DFT results

Compound  Space group  System  Method  Remark  Result
CdMgSSe  P3m1  -  GGA-PBEsol  -  static dielectric constant 9
TiFeSb  -  (110) film, about 8 Å thick, with Sc for the outermost Ti  DFT-LDA  doubtful  work function 4.0 eV